Computed values

When R3̄m MoB₂(011̄2)/Fm3̄m MgO(100) is calculated with r2SCAN+rVV10, the shortest distance across is 2.21 Å and the interface dipole is 1.50 eV.

When Fm-3m Pd(100) on Fm-3m BaO(100), fit 2 is calculated with r2SCAN+rVV10, the shortest distance across is 2.21 Å and the interface dipole is 2.87 eV.

When Fm3̄m Al(110)/R3̄m SrCN₂(011̄2), coincidence cell 2 is calculated with r2SCAN+rVV10, the shortest distance across is 1.97 Å and the interface dipole is 1.91 eV.

When P4₂/mnm TaO₂(100)/I4̄2d CuInS₂(103) is calculated with r2SCAN+rVV10, the shortest distance across is 2.18 Å and the interface dipole is -0.213 eV.

When I4̄ Ni₃P(100)/C2/c Li₃TaO₄(001) is calculated with r2SCAN+rVV10, the shortest distance across is 1.89 Å and the interface dipole is 0.977 eV.

We ran r2SCAN+rVV10 on Fd-3m LaRu2(100) on P63mc MgTe(11-20) and found that its shortest distance across is 2.66 Å and its interface dipole is -0.681 eV.

When P6₃/mmc CuS(0001)/P6₃/mmc C(0001) is calculated with r2SCAN+rVV10, the shortest distance across is 3.06 Å.

When Pnma ZrGe(010)/Cmcm TlI(010) is calculated with r2SCAN+rVV10, the shortest distance across is 2.99 Å and the interface dipole is 0.240 eV.

We ran r2SCAN+rVV10 on Cmcm TaB(010)/Cmc2₁ ZrGeTe₄(010) and found that its shortest distance across is 2.55 Å and its interface dipole is -0.480 eV.

We ran r2SCAN+rVV10 on Fm3̄m NiSi₂(110)/Fd3̄m C(100), coincidence cell 3 and found that its shortest distance across is 1.88 Å.

We ran r2SCAN+rVV10 on C2/m NbSb2(20-1) on R-3m AgScO2(01-12) and found that its shortest distance across is 2.06 Å and its interface dipole is 1.15 eV.

When Pm3̄m CoAl(100)/Fm3̄m BaO(100), coincidence cell 2 is calculated with r2SCAN+rVV10, the shortest distance across is 1.96 Å and the interface dipole is 3.19 eV.

We ran r2SCAN+rVV10 on P213 RhSi(110) on Pbam Ca2SnO4(101), fit 2 and found that its shortest distance across is 1.63 Å and its interface dipole is 1.88 eV.

When Fd-3m MgCu2(110) on Ibam Ba2ZnBi2(010) is calculated with r2SCAN+rVV10, the shortest distance across is 2.78 Å and the interface dipole is 1.52 eV.

We ran r2SCAN+rVV10 on C2/m TaSb₂(201̄)/P3̄m1 Ge₂Sb₂Te₅(0001) and found that its shortest distance across is 3.33 Å and its interface dipole is 0.305 eV.

We ran r2SCAN+rVV10 on F-43m BeSe(111)A on P21/m V2O5(001) and found that its shortest distance across is 1.54 Å.

When Pm3̄m Ti₃InN(100)/Fd3̄m MgAl₂O₄(100) is calculated with r2SCAN+rVV10, the shortest distance across is 1.83 Å.

When Pna2₁ ZnCl₂(010)/Fd3̄m C(110) is calculated with r2SCAN+rVV10, the shortest distance across is 1.81 Å.

When Cmcm VB(111)/I4/mmm Ba₄As₂O(001) is calculated with r2SCAN+rVV10, the shortest distance across is 2.12 Å and the interface dipole is 2.65 eV.

We ran r2SCAN+rVV10 on Fm3̄m Au(111)/P2/c ScTaO₄(010) and found that its shortest distance across is 2.50 Å and its interface dipole is 0.589 eV.

We ran r2SCAN+rVV10 on P6/mmm TaB₂(101̄1)/P2₁2₁2 As₂SO₆(001) and found that its shortest distance across is 2.28 Å and its interface dipole is 0.695 eV.

We ran r2SCAN+rVV10 on I4₁/amd Sn(101)/P2₁/c Ag₂SiS₃(101̄) and found that its shortest distance across is 2.74 Å and its interface dipole is -0.128 eV.

We ran r2SCAN+rVV10 on Fm3̄m Cu(110)/P3̄m1 Ge₂As₂Te₅(0001) and found that its shortest distance across is 2.57 Å and its interface dipole is 0.287 eV.

When I4̄2m Cu₂HgSiTe₄(001)/Pn3̄m Cu₂O(110), coincidence cell 2 is calculated with r2SCAN+rVV10, the shortest distance across is 1.98 Å.

We ran r2SCAN+rVV10 on Pmmn CuTe(001)/Cmcm Ca₃VN₃(010), coincidence cell 2 and found that its shortest distance across is 3.26 Å and its interface dipole is 2.09 eV.

We ran r2SCAN+rVV10 on Pnnm OsAs₂(010)/P3₂21 SiO₂(101̄0) and found that its shortest distance across is 2.16 Å and its interface dipole is -2.32 eV.

When Fm3̄m TiN(100)/Fd3̄m Si(110), coincidence cell 3 is calculated with r2SCAN+rVV10, the shortest distance across is 1.84 Å and the interface dipole is -2.32 eV.

When P63/mcm Zr5Ge3(10-10) on P4/nmm SnO(001) is calculated with r2SCAN+rVV10, the shortest distance across is 2.95 Å and the interface dipole is -0.264 eV.

When Pm-3m ScAl3(110) on Pm-3m Ca3PN(110) is calculated with r2SCAN+rVV10, the shortest distance across is 1.84 Å and the interface dipole is 3.00 eV.

We ran r2SCAN+rVV10 on P6̄2m TaN(101̄1)/F4̄3m BeS(110) and found that its shortest distance across is 1.61 Å and its interface dipole is -0.0583 eV.

When P3̄m1 TiSe₂(0001)/I4̄2d AgGaSe₂(101) is calculated with r2SCAN+rVV10, the shortest distance across is 2.80 Å and the interface dipole is 0.0128 eV.

We ran r2SCAN+rVV10 on P6/mmm AlB₂(0001)/Fd3̄m La₂Zr₂O₇(110) and found that its shortest distance across is 1.76 Å and its interface dipole is 1.42 eV.